Computed values

## O vacancy plus added NH near the interface between amorphous Al2O3 and the amorphous InGa3Zn2O8 beneath it, at a depth of 0.7 Å in amorphous Al2O3 from interface 1
HISS results
remark: one site in one model; shallow levels aren't counted; includes a wider rearrangement of the stack
stable charge state q at E_F = E_V (amorphous InGa3Zn2O8): 2 e
thermodynamically stable charge state for E_F at the a-InGa3Zn2O8 CBM: 0.00 e

## defect complex of an oxygen vacancy and an added hydrogen atom near the a-HfO2/a-InGa3Zn2O8 heterointerface, at a depth of 1.4 Å in amorphous InGa3Zn2O8 from interface 1
HISS results
remark: one site in one model; shallow levels aren't counted; the passivant doesn't stay bonded at the defect; includes a wider rearrangement of the stack; its depth differs with its charge
stable charge state q at E_F = E_V (amorphous InGa3Zn2O8): 3 e
thermodynamically stable charge state for E_F at the a-InGa3Zn2O8 CBM: 1 e